Calculations on In$_2$TaBrF$_6$ [P-3] with r²SCAN+rVV10 yield an atomic volume of 21 Å³/atom.
Calculations on Li$_4$Zn$_3$Ge [P-4m2] with r²SCAN yield a photon-energy span of the hyperbolic band of 0.00 eV, a chroma C* of 18, a CIELAB lightness of 67, an a* (redness/greenness) of 18, a CIELAB b* of -5 and a minimum plasma energy over polarizations of 5.39 eV.
Calculations on TmAu$_2$ [I4/mmm] with PBEsol, harmonic yield a PBEsol highest phonon frequency ω$_{max}$ of 151 cm^-1, a most negative phonon frequency (PBEsol, 0 if no imaginary modes) of 0 cm^-1, a lowest zone-centre optic phonon wavenumber calculated with PBEsol (negative when imaginary) of 85 cm^-1, an average Au vibrational frequency (PBEsol) of 81 cm^-1, a one-dimensional root mean square displacement of gold atoms at 298 K (PBEsol) of 0.091 Å and a one-dimensional root mean square displacement of gold atoms at 0 K (PBEsol) of 0.0344 Å.
Calculations on defect chalcopyrite HgAl$_2$S$_4$ with r²SCAN, of the electrons alone yield a n$_{max}$ − n$_{min}$ of 0.083 and a real part of the refractive index of 2.307.
With r²SCAN, we obtain for Y2Co3Al9 [Cmcm] a ΔE$_f$ of -0.5 eV per atom.
Calculations on Sc2Hf3Ti7N12 [P-3m1] with r²SCAN yield a minimum plasma energy over polarizations of 4.77 eV, a solar absorptance α$_s$ (flat surface) of 24 %, a −ε$_1$/ε$_2$ at 633 nm of 4.30, a reflectivity R(λ = 633 nm) of 87 %, a reflectance difference between polarizations at 633 nm of 2 points and a second-largest principal plasma energy ħω_p as a fraction of the largest of 1.
Calculations on NaPtP [P2$_1$3] (element: P) with a learned potential, harmonic, on a structure that the potential relaxed and DFT didn't yield a frequency of the softest zone-centre optic mode with a machine-learning interatomic potential (negative when imaginary) of 59 cm^-1, a highest zone-centre mode wavenumber from an ML force field neglecting LO/TO splitting of 429 cm^-1, a lowest vibrational wavenumber among modes that double the unit cell (machine-learned force field, negative when imaginary) of 39 cm^-1, an imaginary soft-mode frequency from an ML potential (most negative value, 0 if none) of 0 cm^-1, a highest phonon frequency from a machine-learned interatomic potential of 436 cm^-1 and a first moment of the normalised phonon DOS from a machine-learned potential of 185 cm^-1.
Calculations on Cu2Ga2Te3S [C2] with r²SCAN+rVV10 yield an atomic volume of 25 Å³/atom.
Calculations on AlSbO$_4$ [Cmmm] with r²SCAN yield an electron effective mass of 0.32 m₀.
Calculations on CaGaGe [P-6m2] with r²SCAN, for the best-conducting or the mean polarisation yield a photon energy at which the interband ε$_2$ reaches 1 for the best-conducting or the mean polarization of 0.74 eV and a lowest plasmon energy ħω_p (highest-conductivity or averaged polarization) of 13.59 eV.
With r²SCAN+rVV10, we obtain for NaBeBO3 [P63/m] a low-frequency dielectric constant of 5.
Calculations on H$_5$O$_2$F [P2$_1$] with r²SCAN+rVV10 yield a calculated density of 1.26 g/cm3, an energy above the convex hull of competing phases of 19 meV/atom and an E$_{coh}$ of 3.52 eV per atom.